Computed values

- H/Ge(100)-(2×1) with H-Ge-Ge-H dimers, etch step (*Ge)2(*GeH)GeH + HF(g) + HF(g) → (*Ge)2(*GeH)GeF + HF(g) + H2(g) (HF replacing H, with a second HF as the proton's relay), in-plane cell area of 1.28 nm²: r2SCAN+rVV10 (remark: its k-points omit Γ, so the gap may be too wide) lowest unoccupied level of the slab (after the step, with any gaseous product gone, relative to vacuum) -3.83 eV
- OH/H-terminated Si(100)-(2×1) (one of each per dimer, all OH on the same side of the dimer row), reaction O-H* + MgCp2 → O-Mg(C5H5)* + CpH (first ligand exchange), simulation cell of area 1.18 nm²: r2SCAN+rVV10 (remark: its k-points omit Γ, so the gap may be too wide) lowest unoccupied level of the slab (after the step, with any gaseous product gone, relative to vacuum) -3.66 eV